DFT results

Calculations on the reaction Ru(EtCp)2 → C14H17Ru* + H* (by C-H scission, on the surface's metal atoms; Ru(EtCp)2 = bis(ethylcyclopentadienyl)ruthenium) at a full inhibitor layer of bis(dimethylamino)dimethylsilane (bound by SiMe2(NMe2)2 → SiC4H12N* + C2H6N*; 1.1 per nm²) on clean (100)-oriented TiN surface (1.78 nm² surface unit cell, gas-phase pressure of 10 Pa) with transition-state theory on rev-vdW-DF2//r2SCAN+rVV10 (remark: not checked against measurements; from a constrained structure, not a true saddle; other bonds change too; with estimated vibrations) yield a base-10 logarithm of the reverse rate coefficient in s⁻¹ at 250 °C of 10.6.
Calculations on the reaction [C2H5O]* + HfCl4 → Cl* + [C2H5O]HfCl3 at a full inhibitor layer of ethanol (bound by EtOH + OH* → C2H5O* + H2O; 5.9 per nm²), less one molecule per cell, on amorphous HfO2 with 6.7×10¹⁴ OH/cm² (1.19 nm² surface unit cell, gas-phase pressure of 10 Pa) with transition-state theory on HSE06-D3(BJ)//r2SCAN+rVV10 (remark: not checked against measurements; from a constrained structure, not a true saddle; in the adsorbed product the ligand only bridges to the surface; one patch of a glass that a learned potential made; the top may be a constrained point on the way into the layer; with estimated vibrations) yield a base-10 logarithm of the reverse rate coefficient in s⁻¹ at 250 °C of 2.1.
With transition-state theory on r2SCAN+rVV10, we obtain for the reaction Ru(tmm)(CO)3 → Ru(tmm)(CO)2* + CO* (Ru(tmm)(CO)3 = tricarbonyl(trimethylenemethane)ruthenium) at a full inhibitor layer of benzotriazole (bound by benzotriazole → C6H5N3*; 1.9 per nm²), less one molecule per cell, on bare Ru(0001) (1.57 nm² cell, gas at 10 Pa) (remark: not checked against measurements; with estimated vibrations) a base-10 logarithm of the reverse rate coefficient in s⁻¹ at 250 °C of 11.1 and a log₁₀ of the forward reaction rate per surface site (s⁻¹) at 250 °C, back reaction ignored of 4.2.
Calculations on the reaction C5H14NSi* + NH3 → SiMe3(NMe2) + NH2* at a full inhibitor layer of (dimethylamino)trimethylsilane (bound by SiMe3(NMe2) → SiC5H14N* + ½ H2; 2.0 per nm²) on bare W(110) slab (1.48 nm² surface unit cell, gas-phase pressure of 10 Pa) with transition-state theory on r2SCAN+rVV10 (remark: this method missed its lab check on layers' densities and losses) yield a base-10 logarithm of the reverse rate coefficient in s⁻¹ at 250 °C of -2.1, an Arrhenius activation energy for desorption of the gaseous product at 250 °C of 0.84 eV, a log10 of the attempt frequency for desorption of the volatile product in s⁻¹ at 250 °C of 18.8, a log10 k_des (k_des in s⁻¹) for the gaseous product at 250 °C of 10.7 and a decadic logarithm of the reaction probability per incident molecule at 250 °C of -10.8.
Calculations on the reaction pyridine → C5H5N(H)* (in which the surface's O-H bond parts, with what it took from the surface in brackets) on amorphous Ta2O5 with 4.7×10¹⁴ OH/cm² (1.27 nm² surface unit cell, gas-phase pressure of 10 Pa) with transition-state theory on HSE06-D3(BJ)//r2SCAN+rVV10 (remark: r2SCAN+rVV10 missed its lab check on sticking probabilities; from a constrained structure, not a true saddle; one patch of a glass that a learned potential made; the product isn't quite the equation's; the slab has a lower form; with estimated vibrations) yield a base-10 logarithm of the reverse rate coefficient in s⁻¹ at 250 °C of 12.5.
With transition-state theory on r2SCAN+rVV10, we obtain for the reaction O-H* + RuO4 → O-RuO3(OH)* on disordered RuO2 layer on Ru(0001), with 3.8 OH per nm² (a model of ruthenium's native oxide) (1.57 nm² cell, gas at 10 Pa) (remark: this method missed its lab check on sticking probabilities; its electronic state is in doubt; one patch of a glass that a learned potential made; other bonds change too) a base-10 logarithm of the reverse rate coefficient in s⁻¹ at 250 °C of 2.5.
With transition-state theory on optB88-vdW//r2SCAN+rVV10, we obtain for the reaction C2H5S* → C2H5* + S* at a full inhibitor layer of diethyl sulfide (bound by Et2S → C2H5S* + C2H5*; 2.6 per nm²) on bare Mo(110) slab (1.54 nm² of surface per supercell) (remark: r2SCAN+rVV10 missed its lab check on layers' densities and losses; other bonds change too; the products may lie far above their lowest places; the reference surface relaxed to a lower form) a base-10 logarithm of the reverse rate coefficient in s⁻¹ at 250 °C of 4.5.
With transition-state theory on ωB97M-V//r2SCAN+rVV10, we obtain for the reaction O-H* + Hf(MeCp)2Me(OMe) → O-Hf(MeCp)2(OMe)* + CH4 (Hf(MeCp)2Me(OMe) = methoxo(methyl)bis(methylcyclopentadienyl)hafnium) on amorphous Al2O3 with 7.2×10¹⁴ OH/cm² (2.22 nm² surface unit cell, gas-phase pressure of 10 Pa) (remark: r2SCAN+rVV10 missed its lab check on sticking probabilities; one patch of a glass that a learned potential made; the slab has a lower form) a base-10 logarithm of the reverse rate coefficient in s⁻¹ at 250 °C of -9.2 and a decadic logarithm of the reaction probability per incident molecule at 250 °C of -2.3.